{"compound": "Si-O bond scission in Si(OH)3-OHf(OH)3 (Hf silicate cluster model) by aqueous F⁻", "system": "3 further explicit waters, etchant at 1 mol/L, associative path", "method": "ωB97M-V/SMD//B3LYP-D4", "remark": "this method missed its lab check; includes the metal's uptake of water; the metal may hold too few waters; forms with a further bridge, which can be much lower, were left out", "reactant complex (RC) electronic energy relative to infinitely separated reactants [kJ/mol]": -149.6, "electronic energy of TS1 (Si–F bond formation) relative to the isolated reactants [kJ/mol]": -86.0, "ΔE_elec of the intermediate (adduct) vs. separated reactants [kJ/mol]": -122.5, "electronic energy of the second saddle point (Si-O breaking) relative to the separated-reactant asymptote [kJ/mol]": -103.5, "ΔEel(separated reactants → product complex) [kJ/mol]": -114.1}
{"compound": "amorphous indium gallium oxide with an atomic In:Ga ratio of 1:2", "system": "In atom (bonded to 5 O; 3.47 Å from the defect) at interstitial H (charge -1; as H on metal; nearest metals Ga at 1.5 Å, In at 3.0 Å, In at 3.0 Å, Ga at 3.1 Å and Ga at 3.2 Å)", "method": "r2SCAN", "remark": "such values missed their lab check, which had only other elements; a learned potential made the glass; usually not the lowest form at this charge", "QCC C_Q for In-115 [MHz]": -214, "EFG asymmetry parameter η": 0.86}
{"compound": "amorphous Si3N4 surface with 4.3 NH2 nm⁻² and 4.3 NH nm⁻²", "system": "reaction [CHO2]* + MoCl5 → Cl* + [CHO2]MoCl4 at a full inhibitor layer of HCOOH (bound by HCOOH + NH2* → CHO2* + NH3; 4.3 per nm²), less one molecule per cell,, 1.16 nm² cell, gas at 10 Pa", "method": "transition-state theory on optB88-vdW//r2SCAN+rVV10", "remark": "not checked against measurements; an unconfirmed saddle; its edge-sharing tetrahedra may be unusually reactive; one patch of a glass that a learned potential made; the separated products may be too high; the slab has a lower form; with estimated vibrations", "lg(r_net / s⁻¹) per site, competing pathways excluded, T = 250 °C": -4.1, "lg(r_net / s⁻¹) per site, competing pathways excluded, T = 400 °C": -3.3, "lg(r_net / s⁻¹) per site, competing pathways excluded, T = 550 °C": -2.8}
{"compound": "fluorinated β-Ga2O3(010), with 11.6 F per nm²", "system": "reaction Ga(acac)* + 2 F* → Ga vacancy + GaF2(acac)(g) at a top Ga atom (originally bonded to 3 F and 2 O), 1.37 nm² cell", "method": "RPBE//r2SCAN+rVV10", "remark": "not checked against measurements; the surface is metastable, as it has a lower form", "etch product desorption energy [eV]": 1.58}
{"compound": "intermediate in the aqueous oxidation of the Si-H bond of Si(SiH3)(OH)2-H (a cluster model of silicon) by HO2⁻", "system": "3 further explicit waters, etchant at 1 mol/L, multistep oxidation; at this point: adduct", "method": "B3LYP-D4/C-PCM", "d(Si–H) for the bond to the leaving group [angstrom]": 1.544}
{"compound": "germanium (space group Fd-3m) substitutionally doped with indium to 2.0×10²⁰ atoms/cm³ (0.463 atomic percent)", "system": "periodic array of neutral dopants, at the undoped r2SCAN lattice, no spin-orbit coupling, conduction band edge taken at L", "method": "r2SCAN", "remark": "the same calculation in HSE06 missed its lab check", "Burstein–Moss shift of the undoped host at the same hole concentration in the rigid-band approximation [eV]": 0.346, "plasma effective mass of holes (undoped host, rigid bands, same carrier density) [mₑ]": 0.260, "unscreened Drude plasma frequency of the pure host with equivalent rigid-band hole doping [eV]": 1.04}
{"compound": "quartz (SiO2)", "space_group": "No. 154", "system": "K_{i} center, net spin 1 μB at charge 0 and 0 μB at charge -1, in a metastable form at charge -1", "method": "HSE06 + one-dimensional multiphonon theory", "remark": "one charge is never the lowest (negative U); near or past the s-wave limit, so it only shows fast capture; such values missed their lab check badly, and real capture can be far faster", "σn (direct multiphonon, 300 K, q = 0) [cm²]": 5.6e-15, "σn (direct multiphonon, 150 K, q = 0) [cm²]": 3e-15, "σn (direct multiphonon, 450 K, q = 0) [cm²]": 8.8e-15, "direct multiphonon electron capture coefficient at 300 K for the defect in charge state 0 [cm³/s]": 9.4e-08, "Ea of the electron capture cross section around 300 K, defect initially in charge state 0 [eV]": 0.03}
{"compound": "dangling bond on an As atom bonded to one Al, one Ga and one In, near the interface of Al2O3 with As-terminated In0.5Ga0.5As(001)", "system": "1.0 Å into the In0.5Ga0.5As from interface 2, the lower As-terminated (001) face of In0.5Ga0.5As against Al2O3, total charge 0, reaction: As-H + HF → As-F + H2", "method": "HSE06", "remark": "one path at one site in one model; an end point may not be fully relaxed; more than one step, with one saddle converged; not checked against measurements", "relative energy of the transition structure (zero: neutral passivated defect alone + gaseous HF) [eV]": 1.17}
{"compound": "amorphous InGaZnO4 with 6.9 OH per nm²", "system": "reaction O-Zr(NMe2)3* + H2O → O-Zr(NMe2)2(OH)* + HNMe2 (co-reactant's ligand exchange; following O-H* + Zr(NMe2)4 → O-Zr(NMe2)3* + HNMe2; the grafted Zr is bonded to one O and one OH of the surface), 1.16 nm² cell", "method": "transition-state theory on HSE06-D3(BJ)//r2SCAN+rVV10", "remark": "r2SCAN+rVV10 missed its lab check on barriers; a higher saddle may lie on the way; a lower path may exist; one patch of a glass that a learned potential made", "lg(k/s⁻¹), adsorbed state → TS, at 400 °C": 7.4}
{"compound": "single Sb atom on suspended h-BN monolayer with a tetravacancy centred on one N whose 6 edge atoms are each terminated by one H", "system": "where it lands", "method": "r2SCAN+rVV10", "q_Bader(Sb) [e]": 0.04, "site-projected moment of Sb (Hirshfeld scheme) [Bohr magnetons]": 2.78, "total spin moment of the cell [Bohr magnetons]": 3, "shortest Sb–H distance d_min [angstrom]": 3.26, "shortest Sb–B distance d_min [angstrom]": 3.67}
{"compound": "activated complex in the gas-phase protolytic reaction between In(CH3)3 and HCOOH that yields In(HCOO)(CH3)2 and CH4", "system": "singlet path", "method": "ωB97X-D3(BJ)", "distance between the In and C atoms of the bond being broken [angstrom]": 2.34, "Mayer bond order of the scissile indium–carbon bond": 0.57, "distance between the H and O atoms of the bond being broken [angstrom]": 1.19, "Mayer bond order of the scissile hydrogen–oxygen bond": 0.51, "incipient In–O bond distance [angstrom]": 2.25, "MBO(In···O) for the bond being formed": 0.39}
{"compound": "H-transfer step from adsorbed BHI2 to the Cu(111) surface, BHI2* → BI2* + H*", "method": "harmonic transition-state theory on r2SCAN+rVV10//rev-vdW-DF2", "remark": "the same calculation in rev-vdW-DF2 missed its lab check on barriers; only an estimate, as no saddle converged", "decadic logarithm of the forward rate coefficient in s⁻¹ at 200 °C": 13.0, "decadic logarithm of the forward rate coefficient in s⁻¹ at 300 °C": 13.1, "decadic logarithm of the forward rate coefficient in s⁻¹ at 400 °C": 13.1, "300 °C reverse rate constant per site at unit coverages, log10(k/s⁻¹)": 5.4, "log10 of the fraction of gas-phase collisions with the surface that lead to reaction at 300 °C": 0.0}